First-principles data

Task: estimate the rev-vdW-DF2 result for Ni(CO)₄/NiSi₂(111) (Si termination, N(CH₃)₂ precoverage 2.6 nm⁻²) (slab cell with a surface area of 1.15 nm²) (remark: an adsorbed state may be short-lived).
Answer: Ni–C bond length in the adsorbate 1.81 Å and C–O bond length in the adsorbate 1.15 Å